Calculations on Ti/Ir(111) (single adatom, 3% biaxial compression) with r²SCAN+rVV10 yield a distance to the closest Ir atom at the transition state for the easiest surface hop of 2.29 Å, a height above the topmost atom of the clean surface at the saddle point of the lowest-barrier hop of 1.90 Å, a Bader charge at the saddle point of the lowest-barrier hop of 1.33 e and an adatom spin moment magnitude (Hirshfeld) at the lowest-barrier hopping saddle point of 0.00 μB.